Simulation summary

According to DFT-r2SCAN, Al1 Ga3 N4 in Cm has a vibrational free energy (50 K) of 83 meV/atom, a vibrational free energy (100 K) of 83 meV/atom, a vibrational free energy (200 K) of 77 meV/atom, a vibrational free energy (298 K) of 65 meV/atom, a vibrational free energy (600 K) of -4 meV/atom and a vibrational free energy (1000 K) of -148 meV/atom.

At the r²SCAN + spin-orbit coupling level, holes in Cu2CdGeSeS3 in Cm (remark: The undoped crystal's own electrons and holes change the coefficient by 10 μV/K or more up to 10¹⁸ per cm³ at 600 K and up to 10¹⁹ at 900 K, and the second set's often at heavier doping and lower temperature too. Those values, of which some even have their sign reversed, hang on the gap, and on giving electrons and holes the same relaxation time. r2SCAN usually makes a gap too narrow. HSE06 gives these bands a gap of 1.40 eV) shows a highest power factor over relaxation time (300 K) of 18 ×10¹⁰ W/(m K² s), a highest power factor over relaxation time (600 K) of 50 ×10¹⁰ W/(m K² s) and a highest power factor over relaxation time (900 K) of 76 ×10¹⁰ W/(m K² s).